According to hybrid DFT (HSE06), a (110) film of Mn2Fe3Co2 (about 11 Å thick (on the ordered crystal's own axes), with Pt for the outermost Co) has a theoretical band gap of 0.00 eV.

According to HLE17, a (100)-oriented KCO2H surface (#63) (5.8 Å film) has a theoretical band gap of 5.59 eV.

At the hybrid DFT (HSE06) level, rock-salt stannous telluride (#225) shows a theoretical band gap of 0.28 eV. Experimentally, SnTe (Fm-3m) has a band gap of 0.18 eV (NaCl type, at L).

According to DFT (PBEsol), a film with its surfaces parallel to the (111) planes of Nb (columbium) (about 11 Å thick, with W for the outermost Nb) has a theoretical band gap of 0.00 eV.

According to DFT (r2SCAN), Cs2LiNaSeTe (#24) has a theoretical band gap of 2.72 eV.

According to hybrid DFT (HSE06), the (100) surface of Mg2AgGaSe4 (I-42m) (14.9 Å film) has a theoretical band gap of 1.83 eV.

According to DFT (PBEsol), a (001)-oriented Br3HgRb surface (#12) (10.2 Å film) has a theoretical band gap of 2.45 eV.

At the DFT (PBEsol) level, a (001)-oriented CuPtSb surface (#64) (12.9 Å film) shows a theoretical band gap of 0.00 eV.